DFT results

* Sr2V3O9 (Cc), (010) surface: r2SCAN meta-GGA γ_surf 0.75 J/m^2
* V2Mn3Ga (P-3m1), (10-12) surface: r2SCAN meta-GGA γ_surf 1.92 J/m^2
* MoCr3 (Cmcm), (201) surface: r2SCAN meta-GGA γ_surf 2.93 J/m^2
* NiV2O6 (nickel(II) metavanadate) (P4_2/mnm), (100) surface: r²SCAN+U γ_surf 0.40 J/m^2
* Li2SnS3 (Cc), (100) surface: r²SCAN+rVV10 γ_surf 0.47 J/m^2
* VS3 (P2_1/m), (001) surface: r²SCAN+rVV10 γ_surf 0.18 J/m^2
* AgCuIn2Se4 (I-4), (101) surface: r²SCAN+rVV10 γ_surf 0.50 J/m^2
* CdSb2S4 (C2/m), (10-2) surface: r2SCAN meta-GGA γ_surf 0.19 J/m^2
* CuZn2AlS4 (I-4), (100) surface: r2SCAN meta-GGA γ_surf 1.17 J/m^2
* MgPd2 (Pnma), (210) surface: r2SCAN meta-GGA γ_surf 1.35 J/m^2
* CaZn2Ge2 (I4/mmm), (112) surface: r2SCAN meta-GGA γ_surf 0.64 J/m^2
* TaNb12Al3 (Pmmm), (212) surface: r2SCAN meta-GGA γ_surf 2.31 J/m^2
* CaPtIn2 (Cmcm), (010) surface: r2SCAN meta-GGA γ_surf 0.82 J/m^2
* LiCaNi2Ge2 (Pmn2_1), (012) surface, no spin: r2SCAN meta-GGA γ_surf 0.99 J/m^2
* TiZnAl2 (P4/mmm), (101) surface: r²SCAN+rVV10 γ_surf 2.07 J/m^2
* TaNbO2N2 (P2_1), (11-1) surface: r2SCAN meta-GGA γ_surf 1.40 J/m^2
* Ta5N6 (P63/mcm), (11-20) surface: DFT (PBEsol) γ_surf 2.46 J/m^2
* Ag2TeI4 (C2/m), (021) surface: r²SCAN+rVV10 (remark: perhaps lowered by a distortion) γ_surf 0.09 J/m^2
* Th2Cu2Sn (P4/mbm), (211) surface: r2SCAN meta-GGA γ_surf 1.23 J/m^2
* Cu2CdSiSe2S2 (C2), (100) surface: r2SCAN meta-GGA γ_surf 0.33 J/m^2
* Hf3Zr2Si4 (P4_12_12), (211) surface: r2SCAN meta-GGA γ_surf 2.14 J/m^2
* SiS2 (silicon(IV) sulfide) (P2_1/c), (100) surface: r²SCAN+rVV10 γ_surf 0.12 J/m^2
* AgSnON (Pmc2_1), (011) surface: r2SCAN meta-GGA (remark: may be polar) γ_surf 0.72 J/m^2
* Mg2TiO4 (dimagnesium titanate) (C2/m), (100) surface: r2SCAN meta-GGA γ_surf 0.87 J/m^2